the reaction CH3CHC(O)CHCHC* + O* → CH2CHC(O)CHCHC* + OH* on Rh(211)
functional: harmonic transition-state theory on RPBE//rev-vdW-DF2
log10 of the forward rate coefficient in s⁻¹ per surface site at 200 °C, for unit coverages of the reactants: -2.5
log10 of the forward rate coefficient in s⁻¹ per surface site at 300 °C, for unit coverages of the reactants: 0.0
log10 of the forward rate coefficient in s⁻¹ per surface site at 400 °C, for unit coverages of the reactants: 1.8
lg(k_rev/s⁻¹) at 300 °C, site-normalised, unit coverages: -1.7

dissociation of Al(Me-amd)I* into AlI* and Me-amd* on Al/Co-terminated CoAl(110), Me-amd: N,N'-dimethylacetamidinate
functional: harmonic transition-state theory on optB88-vdW//rev-vdW-DF2
remark: the same calculation in rev-vdW-DF2 missed its lab check on barriers; a bond is so stretched that an adsorbate may be little more than its pieces; the barrier may be far too high, as the path may not begin at the reactant's lowest pose
log₁₀ of the forward rate constant kf (s⁻¹) at 200 °C: 0.4
log₁₀ of the forward rate constant kf (s⁻¹) at 300 °C: 2.1
log₁₀ of the forward rate constant kf (s⁻¹) at 400 °C: 3.2